DFT results

| formula | symmetry | experiment | functional | result |
|---|---|---|---|---|
| La2PtIn3 | P63/mmc | - | r2SCAN | bulk modulus B 78 GPa |
| C14H20N2O2S | P21 | - | r²SCAN+rVV10 | number of 2p electrons per carbon atom in filled states 2.9; DOS-weighted average of E − E_VBM over occupied C 2p states -4.25 eV; number of 1s electrons per hydrogen atom in filled states 0.7; DOS-weighted average of E − E_VBM over occupied H 1s states -5.01 eV; number of 2p electrons per oxygen atom in filled states 4.8; DOS-weighted average of E − E_VBM over occupied O 2p states -3.21 eV |
| Ba3Cu2O5 | Immm | - | r²SCAN shifted to the HSE06 gap | computed excess of the optical onset over the energy gap 0.50 eV; direct absorption edge (α = 10 μm⁻¹) 2.78 eV; direct optical absorption coefficient α at λ = 589 nm 0.00 per μm; limiting efficiency of a 0.5-micrometre-thick solar cell based on the direct absorption spectrum 5.9 % |
| SrCuW2O8 | P-1 | - | r²SCAN+U | modulus of the copper nuclear quadrupole coupling e²Qq/h 70.3 MHz; position of the highest-frequency peak in the copper NQR spectrum 35.2 MHz; electric field gradient V_zz at W 17.7 ×10²¹ V/m²; electric field gradient asymmetry η at the tungsten nucleus 0.86 |
| Sb5O7I | P21/c | Sb5O7I (phase not stated): density = 5.55 g/cm³ | r²SCAN+rVV10 | hull distance 4 meV/atom; cohesion energy 4.07 eV/atom; crystallographic density D_x 5.70 g/cm³; formation energy with SOC -1.332 eV/atom |
| YbFeGe | C2/m | - | r2SCAN | worst-axis resistivity scaling figure of merit ρ_0 × λ 31.9 ×10⁻¹⁶ Ω m² |
| Sr2ZnBi2 | Pbcm | - | r²SCAN shifted to the HSE06 gap with spin–orbit coupling | refractive index along the a axis at 589 nm 4.30; real part of the refractive index for E ∥ b at 589 nm 3.95; n_c(589 nm) 3.71 |
| CsCuTc2O8 | P-3 | - | r²SCAN shifted to the HSE06 gap | refractive index n (λ → ∞) 2.36; electronic contribution to the dielectric constant 5.57; optical constant n at 589 nm 3.35; long-wavelength refractive-index anisotropy 0.236; double refraction for 589 nm light 0.742; direct absorption edge (α = 1 μm⁻¹) 1.95 eV |